Calculated properties

| crystal | case | functional | remark | mean bond length from Au to the ligand's carboxyl O [Å] | mean bond length from Au to water [Å] | number of hydrogen bonds donated to the outer waters | number of hydrogen bonds accepted from the outer waters |
|---|---|---|---|---|---|---|---|
| aqueous [Au(C3H3O4)(H2O)3]²⁺ | square planar, singlet, ligand bound by 1 carboxyl O, protonated at carboxyl O; ligand, in any protonation state: malonate | B3LYP-D4/C-PCM with 12 explicit outer waters | a species may have a lower form | 1.992 | 2.008 | 6 | 4 |